Computed values

compound & symmetry & case & functional & remark & result \\
\hline
clinopyroxene GeMgO$_3$ (001) & - & 7.6-Å-thick slab & PBE & doubtful: it includes the strain energy of another functional's geometry & surface energy σ 1.24 J/m2 \\
AlGa$_2$InP$_4$ (010) & Cm & 4.0-Å-thick slab & PBE0@PBE & - & electron affinity χ 3.07 eV \\
GePt$_4$Si & C2/m & - & PET-OMAD-S (machine-learned potential) & - & modulus of rigidity (Hill average) 53.10 GPa; Young's modulus E in the Hill approximation 146.6 GPa; VRH Poisson's ratio 0.380; longitudinal sound speed in the polycrystalline material 4.218 km/s; polycrystalline transverse sound velocity 1.857 km/s; Debye temperature from elastic constants 248.5 K \\
In$_3$P$_2$Sb (010) & Imm2 & 19.4-Å-thick slab & PBEsol & - & electron affinity χ 4.26 eV \\